We ran HISS on TiNbSi2As2 (P4mm, tetragonal) and found that its volume is 15.5 Å³/atom.

Experiment gives unstrained ZnSnAs2 (I-42d) a density of 5.53 g/cm³ (298 K, pycnometry). Experiment gives unstrained ZnSnAs2 (chalcopyrite, I-42d) a = 5.851, c = 11.704 Å (298 K). We ran hybrid DFT (HSE06) on chalcopyrite zinc tin arsenide (+0.5% biaxial strain in the (001) plane) and found that its lattice constant a is 5.914 Å, its lattice constant c is 11.73 Å, its density is 5.405 g/cm³, its mean distance to the nearest neighbour is 2.523 Å, its shortest distance from Sn to its first shell of neighbours is 2.621 Å and its longest distance from Sn to its first shell of neighbours is 2.621 Å.

We ran r²SCAN+SOC on RhAgCu2 (Pmm2, orthorhombic) and found that its volume is 13.7 Å³/atom.

We ran DFT (r2SCAN) on ordered Hf0.5Ti0.5O3 (Pm, monoclinic) and found that its calculated smallest direct gap is 2.639 eV.

We ran DFT-PBEsol on K2MgGeSe3S (Cm, monoclinic) and found that its longitudinal speed of sound in a polycrystal is 3.457 km/s, its transverse speed of sound in a polycrystal is 1.960 km/s and its elastic Debye temperature is 220.4 K.

When LaRuBN (P4/nmm) is calculated with DFT-PBEsol, the density of states within about 0.2 eV of the Fermi level is 0.429 states/eV per atom, the shear modulus (Hill average) is 63.75 GPa, the Young's modulus (Hill average) is 171.6 GPa, the elastic constant C11 is 242.5 GPa, the elastic constant C12 is 185.1 GPa and the elastic constant C13 is 128.5 GPa.

We ran r²SCAN+D3(BJ) on TiRh4Zn2Mg (P4/mmm, tetragonal) and found that its formation energy is -0.70 eV/atom.

We ran GAM on stannite copper cadmium germanium selenide and found that its lowest optical phonon at the zone centre (negative if imaginary) is 51.28 cm⁻¹.

We ran DFT (r2SCAN) on ordered Mg0.25Cd0.75S (P-43m, cubic) and found that its bulk modulus is 61 GPa.

We ran DFT (r2SCAN) on CdIn2GeN4 (I-42m, tetragonal) (remark: without LO-TO splitting) and found that its highest zone-center phonon frequency is 707 cm-1.

We ran BEEF-vdW on KInSTe (Cc, monoclinic) and found that its calculated smallest direct gap is 1.556 eV.

When HfAl5 (Cmmm) (+2% uniaxial strain along [001], other dimensions held) is calculated with DFT (r2SCAN), the density of states within about 0.2 eV of the Fermi level is 0.532 states/eV per atom, the energy relative to the unstrained cell is 2.983 meV/atom and the uniaxial stress, positive in tension is 2.968 GPa.

We ran DFT (r2SCAN) on InAl6N7 (R3m, rhombohedral) (+0.5% uniaxial strain along [0001]) and found that its energy relative to the unstrained cell is 0.359 meV/atom and its uniaxial stress, positive in tension is 2.075 GPa.

When Ca4RuN4 (P-1, triclinic) is calculated with DFT-PBEsol, the volume is 14.8 Å³/atom.

We ran r²SCAN+D3(BJ) on Hg3ZnS2Te2 (Pmm2) (-1.2% biaxial strain in the (001) plane) and found that its energy relative to the unstrained cell is 1.207 meV/atom and its mean in-plane stress, positive in tension is -0.574 GPa.

When La2Zn3Hg3Si2 (C2, monoclinic) is calculated with DFT (r2SCAN), the density of states within about 0.4 eV of the Fermi level is 0.270 states/eV per atom, the highest zone-centre vibration of the computed cell is 326.8 cm⁻¹ and the energy of mixing from LaZn3Si and LaHg3Si in the I4mm structure is -17.01 meV/atom.